When a (0001)-oriented surface of 4H-Ge (13.3 Å layer with hydrogen surface passivation) is calculated with RPBE, the ionization energy is 4.40 eV. We ran MACE-MPA-0 (machine-learned potential) on Cu2CoTi in Pmmm and found that its shear modulus (Hill average) is 35.30 GPa, its Young's modulus (Hill average) is 97.28 GPa, its Poisson's ratio (Hill average) is 0.378, its longitudinal speed of sound in a polycrystal is 4.862 km/s, its transverse speed of sound in a polycrystal is 2.153 km/s and its elastic Debye temperature is 309.7 K. When As_S (next to 1 Hf and 2 Zr) in ordered Hf0.5Zr0.5S2 in P2/m (+2% biaxial strain in the (100) plane ({0001} of the parent hexagonal lattice), 1 in 16 substituted) is calculated with r2SCAN+rVV10 (remark: doubtful: it includes the strain energy of another functional's geometry), the substitution energy is 3.01 eV. When AlGa5P6 in Pm is calculated with DFT (PBEsol), the lattice constant a is 6.663 Å, the lattice constant b is 3.850 Å and the lattice constant c is 9.425 Å. When a (11-20)-oriented surface of CuPt in P-6m2 (4.1 Å slab) is calculated with EAM (force field), the surface energy is 2.67 J/m2. When the (001) surface of MoCo2B4 in Immm (12.4 Å film) is calculated with DFT (PBEsol), the work function is 5.14 eV. We ran DFT (PBE) on a (11-20)-oriented surface of rhombohedral GeTe (10.6 Å slab) and found that its electron affinity is 4.20 eV. Experiment gives GeTe (R3m) an electron affinity of 4.2 eV (2e+20 carriers per cm³, from Al-Al2O3-GeTe junction, tunnelling). We ran PET-OMat-S (machine-learned potential) on fluorite-type SrCl2 in Fm-3m and found that its formation energy is -2.68 eV/atom. Measurements on it find a formation enthalpy of -828.4 kJ/mol, or -2.862 eV/atom (298 K). When neutral V_P (next to 3 Al and 1 Ga) in AlGa2P3 in P3m1 (24-atom simulation cell) is calculated with hybrid DFT (HSE06), the calculated widest gap near the Fermi level is 0.885 eV and the calculated gap between filled and empty levels is 0.000 eV. We ran DFT (r2SCAN) on a (11-20)-oriented surface of BiAl3AsSb in P3m1 (6.4 Å slab) and found that its electron affinity is 4.78 eV. We ran DFT (PBE) on As_Ge (site 3 of 3) in ordered Ge0.375Si0.625 in Pm (16.7% As-doped) and found that its calculated gap between filled and empty levels is 0.000 eV. When a (11-20)-oriented surface of NbNaSeS in P-6m2 (8.5 Å slab) is calculated with PET-MAD-S 1.6 (machine-learned potential), the surface energy is 1.11 J/m2. We ran DFT (r2SCAN) on a (101)-oriented surface of SnSi2 in I41/amd (4.0 Å layer with hydrogen surface passivation) and found that its calculated band gap is 1.42 eV. When GaB5Sb6 in Cm is calculated with MACE-MPA-0 (machine-learned potential), the formation energy is 0.35 eV/atom. When neutral V_Ga in Al2Ga2GeO8 in C2/m (26-atom simulation cell, with respect to the elemental phases) is calculated with MACE-MPA-0 (machine-learned potential), the formation energy is 9.06 eV. When an isolated sheet of ZnSnSe2 in R3m (2 ML) is calculated with SevenNet-0+D3(BJ) (machine-learned potential), the cleavage energy is 0.35 J/m2.